Computed values

Within GGA-PBEsol, Ca2Sr2CdO5 (space group #8) is found to have a mean electron mass of 0.38 m_e.
Within r²SCAN, Hg2Cd3ZnO6 (space group #8) is found to have a mean electron mass of 0.20 m_e.
Within GGA-PBEsol, Ga2Cs2As2O (space group #12) is found to have a mean electron mass of 0.27 m_e.
WMoHf2O10 (space group #6) was studied in GGA-PBEsol, where its mean electron mass equals 0.91 m_e.
Ga2MgS2Se2 (space group #1) was studied in mBJ, where its mean electron mass equals 0.33 m_e.
Within optB88-vdW, a sheet of W2Mo3S6Se4 (space group Cm) (2 layers) is found to have a mean electron mass of 0.49 m_e.
A freestanding sheet of Pb4S2TeSe was studied in r²SCAN, where its mean electron mass equals 0.22 m_e.
HfIn2SiO7 (space group #8) was studied in HSE, where its mean electron mass equals 0.42 m_e.
SnLi4SiS6 (space group #1) was studied in r²SCAN, where its mean electron mass equals 0.64 m_e.
Within TASK, boron monoselenide (BSe) (space group #160) is found to have a mean electron mass of 0.38 m_e.
Sc2VAsO8 (space group I-4m2) was studied in GGA-PBEsol, where its mean electron mass equals 1.80 m_e.
Within mBEEF, Ba3La4O9 (space group R3) is found to have a mean electron mass of 0.80 m_e.